Calculated properties

- Mo(cyclo[C(CHCH$_{3}$)CHCHCHCHCH])/Mo(111): rev-vdW-DF2 shortest Mo(adsorbate)–Mo(surface) bond length 2.58 angstrom, minimum adsorbate–surface C–Mo distance 2.26 angstrom, maximum C-C bond length within the adsorbate 1.52 angstrom, longest Mo-C bond length in the adsorbate 2.37 angstrom
- Mo(HF)NF$_{2}$/β-Mo$_{2}$N(001) (mixed Mo/N termination): rev-vdW-DF2 shortest Mo(adsorbate)–Mo(surface) bond length 2.77 angstrom, minimum adsorbate–surface F–Mo distance 2.10 angstrom, minimum adsorbate–surface N–Mo distance 2.02 angstrom, longest Mo-F bond length in the adsorbate 2.33 angstrom, intra-adsorbate F–H bond length 1.00 angstrom, intra-adsorbate Mo–N bond length 1.74 angstrom